Compound  Space group  System  Functional  Remark  Number density of defects degrading the 300 K lattice thermal conductivity by 10% [cm⁻³]  Number density of defects degrading the 300 K lattice thermal conductivity by 50% [cm⁻³]
4H-SiC  P63mc  O on C's site, 4H polytype, hexagonal (h) C site, charge +2, no free-carrier scattering, averaged over directions  r2SCAN + T-matrix and Boltzmann transport  this method missed its lab check on dopants that give free carriers; the defect's scattering is probably a little low  6.8e+18  1.5e+20